DFT results

According to r²SCAN+rVV10 with HSE06 band edges, a lithium dopant on a zinc site in ordered Cd<sub>0.25</sub>Zn<sub>0.75</sub>Te in P-43m (defect formation energy minimized over growth conditions) has an energy of defect formation with the Fermi level at the gap centre of -0.09 eV.

According to r²SCAN, a (10-11)-oriented In1 N1 Zr2 surface in R-3m (top layer In, then Zr and, on the other side, top layer Zr, then N) has an avg. surface energy γ<sub>s</sub> of 1.74 J m⁻² and a half the trace of the mean surface stress tensor (tensile positive) of 1.5 N/m.

According to r²SCAN, a (101)-oriented Al1 Pt4 Zn3 surface in I4/mmm (top layer a half-occupied layer of Zn, then Pt, Zn, Pt and Zn and, on the other side, top layer a half-occupied layer of Zn, then Pt and Al) has an avg. surface energy γ<sub>s</sub> of 1.81 J m⁻² and a half the trace of the mean surface stress tensor (tensile positive) of 2.9 N/m.

At the r²SCAN+rVV10 level, a (010)-oriented As3 In5 S3 surface in Pmm2 (top layer InAs, then InS, from the bulk band edges) shows an E<sub>vac</sub> − E<sub>CBM</sub> of 4.65 eV.